Calculated properties

Task: estimate the DFT-PBE result for RbTl₂Bi (Fm-3m) (+1.6% biaxial strain in the (001) plane).
Answer: density of electronic states g(E) within roughly 0.2 eV on either side of the Fermi level 0.180 states/eV per atom, mean magnitude of the group velocity on the Fermi surface 5.542 10⁵ m/s, strain energy Es 1.109 meV/atom and avg. in-plane stress (+ = tension) 0.352 GPa

Task: estimate the revPBE result for Ni₂Ga (P6₃/mmc) (remark: doubtful).
Answer: density of electronic states g(E) within roughly 0.2 eV on either side of the Fermi level 0.522 states/eV per atom

Q: What does PET-OMat-S (machine-learned potential) give for HfNb₆N₇ (R-3m)?
A: The bulk modulus B0 is 267 GPa.

Task: estimate the GW (G₀W₀@PBE) result for GaAl₂Sb₃ (P3m1).
Answer: theoretical bandgap energy 0.90 eV

Q: What does PET-OMat-S+D3(BJ) (machine-learned potential) give for AlInGa₆Sb₆As₂ (Imm2)?
A: The mean atomic volume is 28.2 Å³ per atom.

Task: estimate the DFT-PBEsol result for CuCrSnS₄ (Imma) (+3% shear strain between [100] and [001]).
Answer: nearest-neighbor distance averaged over all atoms 2.330 angstrom, smallest first-neighbour distance of chromium 2.366 angstrom and largest Cr–ligand distance in the first coordination shell 2.411 angstrom

Q: What does DFT (LDA) give for W3Mo5 (C2/m) (+6.75% shear strain between [001] and [010])?
A: The density of electronic states g(E) within roughly 0.2 eV on either side of the Fermi level is 0.567 states/eV per atom.

Task: estimate the optB88-vdW result for GeSSe (P3m1).
Answer: mean atomic volume 22.1 Å³ per atom

Q: What does PET-MAD-S 1.6 (machine-learned potential) give for CuAu-I ordered InGaAs2 (P-4m2)?
A: The mean atomic volume is 25.6 Å³ per atom.

Q: What does DFT-PBE give for LaLuO3 (P-3m1) (at 1.5 GPa)?
A: The ΔV/V0 is -1.150 %.

Task: estimate the PBE+U result for CsCrAs₂O₇ (P-1).
Answer: cell length a 6.566 angstrom, lattice parameter b 6.659 angstrom and lattice constant c 8.634 angstrom

Task: estimate the DFT-PBE result for YScAlN₃ (Imm2).
Answer: mean atomic volume 11.8 Å³ per atom

Q: What does HSE06@PBE give for BaCaF₂Cl₂ (R-3m)?
A: The theoretical bandgap energy is 5.36 eV.

Q: What does DFT (r2SCAN) give for ScTiN₂ (P4/mmm) (at 10 GPa)?
A: The wavenumber of the lowest-lying optical phonon at the Brillouin zone centre (negative if imaginary) is 293.2 cm-1.

Q: What does EAM (force field) give for TiTaMo₆ (P4/mmm) (+3% uniaxial strain along [100])?
A: The mean atomic volume is 16.2 Å³ per atom.

Q: What does DFT (r2SCAN) give for KRbCr₂O₃ (R-3m) (at 3 GPa)?
A: The density of electronic states g(E) within roughly 0.2 eV on either side of the Fermi level is 0.374 states/eV per atom, the electron spin polarization in an energy window around EF is 70.45 % and the largest local magnetic moment (spin contribution) is 2.561 μ_B.